Br4CaKRb in Imma by r2SCAN meta-GGA => density 2.80 g/cm³, energy above competing phases 51 meV/atom, cohesive energy 3.39 eV/atom